DFT results

crystal & symmetry & case & theory & quadrupole coupling eQVzz/h of ⁶⁹Ga [MHz] & net spin on the atom (in its Voronoi cell) [electrons] \\
\hline
hexagonal GaN & - & defect pair of substitutional Li on the Ga site and substitutional Si on the Ga site (Li$_{\mathrm{Ga}}$–Si$_{\mathrm{Ga}}$), charge 0, spin 1/2, about Cs symmetry, nucleus: Ga with 4 N at 1.93 to 1.96 Å, 1.94 Å from the atom with the most spin, mean of 2 alike & r2SCAN on HSE06 geometries & 14.5 & -0.007 \\
beta-Ga$_2$O$_3$ & C2/m, monoclinic & defect pair of substitutional Sn on the Ga site and a vacancy on the Ga sublattice (Sn$_{\mathrm{Ga}}$–V$_{\mathrm{Ga}}$), charge 0, spin 1, on the Ga site with 4 O at a mean 1.84 Å and the Ga site with 4 O at a mean 1.84 Å, about C2h symmetry, nucleus: Ga with 4 O at 1.82 to 1.86 Å, 4.28 Å from the atom with the most spin, mean of 2 alike & PBEsol on HSE06 geometries & 14.8 & -0.001 \\